Simulation summary

- AlLa₃O₆ (Cmc2₁): DFT-r2SCAN density 5.76 g/cm3, energy above the convex hull of competing phases 23 meV/atom, cohesive energy 6.87 eV/atom
- Fm-3m CoSi₂(110)/P6₃mc AlN(11-20) stack: r2SCAN+rVV10 with HSE06 band edges (remark: this method failed a lab check: a barrier's change between two metals on one substrate) Ec − EF at the interface 2.52 eV, EF − Ev at the interface 3.13 eV
- Fm-3m Au(100) on I4/mmm Ca₄As₂O(001): r2SCAN+rVV10 (remark: this method failed a lab check: work of separation) W_sep 1.41 J/m^2
- Im-3m Fe(110) on Fm-3m Al(111): r2SCAN+rVV10 W_sep 3.70 J/m^2, minimum distance across the interface d_min 2.39 Å, contact potential 0.918 eV
- P2₁ Te₂O₅(100) on P-3m1 Mg₃Sb₂(0001), coincidence cell 2: r2SCAN+rVV10 W_sep 2.98 J/m^2, minimum distance across the interface d_min 1.99 Å, dipole potential step across the interface 2.77 eV
- P63/mmc CuAlO2(10-10) on F-43m InP(100): r2SCAN+rVV10 with HSE06 band edges valence band offset Ev(CuAlO₂) − Ev(InP) -0.770 eV, conduction band offset Ec(CuAlO₂) − Ec(InP) 1.35 eV
- R-3m Bi₂Te₃(0001) on F-43m AlSb(111)B: r2SCAN+rVV10 W_sep 0.284 J/m^2, minimum distance across the interface d_min 3.72 Å, dipole potential step across the interface -0.164 eV
- Pt(111) bonded to Sr-terminated SrHfO₃(010): r2SCAN+rVV10 with HSE06 band edges Ec − EF at the interface 3.34 eV
- Ibam Ba₂ZnSb₂(011) on P4/mmm Ca₃BN₃(100), coincidence cell 2: r2SCAN+rVV10 W_sep 0.983 J/m^2, minimum distance across the interface d_min 1.93 Å, dipole potential step across the interface 1.86 eV
- interface between a-Zr₀.₉Si₀.₁O₂ and GaN: DFT-r2SCAN (remark: a learned potential made the glass) density of the insulating layer 4.92 g/cm3, optical dielectric constant of the insulator 4.24
- interface between a-Al₀.₆Zn₀.₄O₀.₉₅N₀.₂₄ and GaN: r2SCAN with hybrid band edges (remark: a learned potential made the glass) valence band offset (barrier for holes from GaN into Al₀.₆Zn₀.₄O₀.₉₅N₀.₂₄) 0.514 eV
- Pnma SrZrO₃(010)/F-43m GaSb(110) heterostructure: r2SCAN+rVV10 with HSE06 band edges valence band offset Ev(SrZrO₃) − Ev(GaSb) -3.01 eV, conduction band offset Ec(SrZrO₃) − Ec(GaSb) 1.68 eV